DFT results

According to ωB97M-V/SMD//B3LYP-D4 with no outer waters, aqueous [WOF5(OH)]³⁻ (pentagonal bipyramidal, doublet) has a lowest Wiberg bond order from W to F of 0.34, a highest Wiberg bond order from W to F of 0.53, a Wiberg bond order from W to oxo of 1.34 and a Wiberg bond order from W to hydroxide of 0.68.